DFT results

[r2SCAN+rVV10] Pb2TiO4 (space group Imm2): magnetic moment per atom = 0.0 μ_B/atom
[HSE06] HgTaF6 (space group C2/m): average volume per atom = 22 A^3/atom
[r2SCAN] InZrS2 (space group P-3m1): average volume per atom = 23 A^3/atom
[anisotropic Eliashberg theory in r2SCAN] LiTi2Rh4In (space group P4/mmm): T_c (anisotropic Eliashberg, r2SCAN) = 0.0 K
[a calculation of effective masses (r2SCAN on HSE06's structure, without spin-orbit coupling)] strontium indium oxide (space group Fd-3m): m_h* along the lightest direction = 4.44 m_0, highest hole effective mass in any crystal direction = 4.44 m_0, splitting between the top two valence bands at the VBM = 0.00 eV, minimum same-k energy spacing from the lowest conduction band to the next near the conduction band minimum in r²SCAN = 3.78 eV, minimum splitting between the top two valence bands near the VBM = 0.00 eV
[HSE06] ordered Hf0.5Zr0.5OSe (space group P2_1): calculated minimum direct band gap = 3.71 eV
[r2SCAN] LiSrH2F (space group P-3m1): average volume per atom = 11 A^3/atom
[HSE06, on the structure from r2SCAN, of the electrons alone, at long wavelengths] MgF6 (space group I4/mmm): optical birefringence from the HSE06 hybrid functional = 0.122, HSE06 refractive index = 1.315
[r2SCAN] Rb4ZnSbCl3 (space group P6_3/mmc): electron effective mass = 0.08 m_0
[rev-vdW-DF2] ScAlSe3 (space group C2/m): magnetic moment per atom = 0.0 μ_B/atom
[HSE06] Li6MgBr6Cl2 (space group Cm): calculated minimum direct band gap = 5.39 eV
[linear response in PBEsol] CaGa2Al2 (space group I4/mmm): electron-phonon coupling constant = 0.45